Computed values

Calculations on In6TiGa11Sb18 [P1] with r²SCAN+D3(BJ) yield a maximum local spin moment of 0.955 Bohr magnetons.
Calculations on a 2D sheet of VMg2I6 [No. 12] (1 ML) with EV93 yield a maximum local spin moment of 2.640 Bohr magnetons.